Computed values

crystal; case; functional; remark; base-10 logarithm of the forward reaction rate constant in s⁻¹ at 200 °C; base-10 logarithm of the forward reaction rate constant in s⁻¹ at 300 °C; base-10 logarithm of the forward reaction rate constant in s⁻¹ at 400 °C; log10 of the reverse rate constant in s⁻¹ at 300 °C, per site at unit coverages
reaction Rh(cyclo[CCH2CH2CHCHCH2CH2CH])(acac)* → Rh(acac)* + cyclo[CCH2CH2CHCHCH2CH2CH]* on Rh(211); acac: acetylacetonate; harmonic transition-state theory on rev-vdW-DF2; "this method missed its lab check on barriers; the barrier may be far too high, as the path may not begin at the reactant's lowest pose; DFT didn't follow the whole path"; 4.9; 6.6; 7.8; 3.5
the reaction AlO* → Al* + O* on Mo(111); -; harmonic transition-state theory on r²SCAN+rVV10//rev-vdW-DF2; "the same calculation in rev-vdW-DF2 missed its lab check on barriers; the barrier may be too low, as DFT didn't follow the whole path"; 3.5; 5.2; 6.4; 5.3